Simulation summary

CsMg4P3 in R-3m
functional: r2SCAN+rVV10
bulk modulus K: 45 GPa

Nb5V2 in I4/mmm
functional: DFT-PBEsol
bulk modulus K: 183 GPa

Hf15 O48 V1 Zn16 in No. 1
functional: DFT (r2SCAN)
bulk modulus K: 190 GPa

Ba1 O1 in No. 216
functional: DFT (r2SCAN)
bulk modulus K: 53 GPa
experimental value: Ba1 O1 (Fm-3m): bulk modulus 74.06 GPa (298 K, isothermal)

Tc1 Zr1 in No. 221
functional: DFT (r2SCAN)
bulk modulus K: 183 GPa

Cu16 Ge7 Mg8 Pt1 Te32 in No. 121
functional: r2SCAN+rVV10
bulk modulus K: 53 GPa

Cd3 Ru1 Sb16 Sn8 Zn4 in No. 82
functional: r2SCAN+rVV10
bulk modulus K: 48 GPa

Hf3ZrO8 in I-42m
functional: DFT (r2SCAN)
bulk modulus K: 197 GPa

Al47 Sc16 Si1 in No. 139
functional: DFT (r2SCAN)
bulk modulus K: 94 GPa

brownmillerite Ca₂Al₂O₅
functional: DFT (r2SCAN)
bulk modulus K: 155 GPa

zinc-blende BeSe
functional: r2SCAN+rVV10
bulk modulus K: 81 GPa
experimental value: bulk modulus 92 GPa (zincblende)

Al24 Cr1 Ga7 N32 in No. 8
functional: DFT (r2SCAN)
bulk modulus K: 207 GPa

B6 Zr5 in No. 65
functional: DFT (r2SCAN)
bulk modulus K: 188 GPa

Al1 Hf1 Zn2 in No. 123
functional: DFT-PBEsol
bulk modulus K: 116 GPa

Dy2 In1 Te1 in No. 194
functional: DFT (r2SCAN)
bulk modulus K: 57 GPa

Ni5 Si3 in No. 193
functional: DFT (r2SCAN)
bulk modulus K: 188 GPa